Simulation summary

When a regular Si-Si bond near the interface of SiO2 on Si(001) (model 3) (1.6 Å into the Si from interface 1) is calculated with hybrid DFT (HSE06) (remark: one site in one model; one charge is only metastable; this method missed its lab check), the (+2/+1) charge transition level above the Si VBM is -0.11 eV, the (+2/0) charge transition level above the Si VBM is -0.56 eV and the (+1/0) charge transition level above the Si VBM is -1.00 eV.